Computed values

* H-covered Ru(0001) at a coverage of 1.3 H atoms/nm², starting from the clean surface, 0.76 nm² cell: r²SCAN+rVV10 (remark: from a provisional projection) mean hydrogen–ruthenium ICOHP for added hydrogen bound to 3 ruthenium atoms in a face-centered cubic hollow site -1.59 eV, average ICOBI(H–Ru) (added H at fcc site, bound to 3 Ru) 0.23